DFT results

When SnPtSe4 (space group P21/m) is calculated with HSE06@PBE (remark: doubtful: the step to a band edge, which was taken from another method's bands, may not hold here), the calculated minimum direct band gap is 0.227 eV.
When ZrHf2Se6 (space group C2/m, no. 12) is calculated with PBEsol (remark: doubtful: the gap is so narrow that the bands may be crossed or inverted), the calculated minimum direct band gap is 0.192 eV.